Computed values

crystal & method & shortest C–Ru bond length between adsorbate and surface [Å] & shortest H–Ru bond length between adsorbate and surface [Å] & max. C-H bond length (adsorbate) [Å] & internal C-C bond length of the adsorbate [Å] \\
\hline
C2H4 adsorbed on the Ru(0001) surface & rev-vdW-DF2 & 2.19 & 1.97 & 1.15 & 1.45 \\